* cubic strontium zirconium titanium oxide Sr₄ZrTi₃O₁₂ (Im3̄m, no. 229): GGA-PBE density 5.048 g/cm³, mean distance to the nearest neighbour 2.140 Å, lattice constant a 7.997 Å, mean distance from Ti to its 6 nearest neighbours 1.978 Å, mean distance from Zr to its 6 nearest neighbours 2.062 Å
* monoclinic Ge₆Pb₅Si₈Sn (Pm, no. 6): GGA-PBE density 5.511 g/cm³, mean distance to the nearest neighbour 2.534 Å, lattice constant a 7.356 Å, lattice constant b 4.282 Å, lattice constant c 17.52 Å, β of the conventional cell 97.77 °
* cubic zirconium cobalt bismuth antimonide Zr₄Co₄Bi₃Sb (P4̄3m, no. 215): GGA-PBE density 9.442 g/cm³, mean distance to the nearest neighbour 2.668 Å, lattice constant a 6.191 Å, mean distance from Bi to its 4 nearest neighbours 2.694 Å, mean distance from Sb to its 4 nearest neighbours 2.643 Å
* monoclinic Ni₂PdPtSi₄Ti₄ (Pm, no. 6): GGA-PBE density 7.096 g/cm³, mean distance to the nearest neighbour 2.435 Å, lattice constant a 6.274 Å, lattice constant b 3.724 Å, lattice constant c 7.238 Å, β of the conventional cell 90.09 °
* cubic zinc cadmium indium sulfide ZnCdIn₄S₈ (F4̄3m, no. 216): r²SCAN density 4.727 g/cm³, mean distance to the nearest neighbour 2.504 Å, lattice constant a 10.79 Å, mean distance from Zn to its 4 nearest neighbours 2.419 Å, mean distance from Cd to its 4 nearest neighbours 2.510 Å
* orthorhombic Al₂As₇Ga₂In₄Sb (Amm2, no. 38): GGA-PBEsol density 5.167 g/cm³, mean distance to the nearest neighbour 2.524 Å, lattice constant a 8.379 Å, lattice constant b 8.390 Å, lattice constant c 11.87 Å, mean distance from Sb to its 4 nearest neighbours 2.684 Å
* cubic cesium rubidium tin iodide CsRbSnI₆ (F4̄3m, no. 216): GGA-PBEsol density 4.783 g/cm³, mean distance to the nearest neighbour 3.136 Å, lattice constant a 11.51 Å, mean distance from Cs to its 12 nearest neighbours 4.070 Å, mean distance from Rb to its 12 nearest neighbours 4.070 Å
* tetragonal C₂CsP₂RbTi₄ (I4mm, no. 107): GGA-PBEsol density 3.544 g/cm³, mean distance to the nearest neighbour 2.356 Å, lattice constant a 5.717 Å, lattice constant c 14.21 Å, mean distance from Rb to its nearest neighbour 3.092 Å, mean distance from Cs to its nearest neighbour 3.089 Å
* rhombohedral Mn-Fe-Co compound Mn₂Fe₃Co₃ (R3̄m, no. 166): GGA-PBEsol density 8.600 g/cm³, mean distance to the nearest neighbour 2.414 Å, lattice constant a 7.933 Å, lattice constant c 4.827 Å, mean distance from Fe to its 8 nearest neighbours 2.424 Å, mean distance from Co to its 8 nearest neighbours 2.424 Å
* monoclinic indium aluminum gallium phosphide InAl₂GaP₄ (Cm, no. 8): GGA-PBE density 3.397 g/cm³, mean distance to the nearest neighbour 2.403 Å, lattice constant a 14.71 Å, lattice constant b 3.962 Å, lattice constant c 6.858 Å, β of the conventional cell 117.5 °
* orthorhombic barium strontium sulfide BaSr₃S₆ (Imm2, no. 44): r²SCAN density 3.724 g/cm³, mean distance to the nearest neighbour 2.642 Å, lattice constant a 5.842 Å, lattice constant b 5.872 Å, lattice constant c 15.40 Å, mean distance from Ba to its 5 nearest neighbours 3.121 Å
* monoclinic As₂N₅P (Cm, no. 8): GGA-PBEsol density 4.914 g/cm³, mean distance to the nearest neighbour 1.768 Å, lattice constant a 14.21 Å, lattice constant b 2.760 Å, lattice constant c 4.547 Å, β of the conventional cell 108.1 °
* orthorhombic BCNb₃ (Pmc2₁, no. 26): r²SCAN density 8.181 g/cm³, mean distance to the nearest neighbour 2.177 Å, lattice constant a 3.282 Å, lattice constant b 6.104 Å, lattice constant c 6.109 Å, mean distance from B to its nearest neighbour 1.787 Å
* Be4La2YScO10 (P1): GGA-PBEsol density 5.243 g/cm³, mean distance to the nearest neighbour 1.752 Å, lattice constant a 5.112 Å, lattice constant b 5.193 Å, lattice constant c 7.258 Å, mean distance from Y to its 6 nearest neighbours 2.314 Å
* In2Te5 (I4/m): GGA-PBEsol density 6.199 g/cm³, mean distance to the nearest neighbour 2.854 Å, lattice constant a 7.985 Å, lattice constant c 7.291 Å, mean distance from In to its 4 nearest neighbours 2.827 Å
* tetragonal potassium magnesium chromium fluoride K₂MgCrF₆ (I4/mmm, no. 139): GGA-PBE density 3.088 g/cm³, mean distance to the nearest neighbour 2.157 Å, lattice constant a 5.680 Å, lattice constant c 8.950 Å, mean distance from Cr to its 4 nearest neighbours 1.986 Å, mean distance from Mg to its 4 nearest neighbours 2.005 Å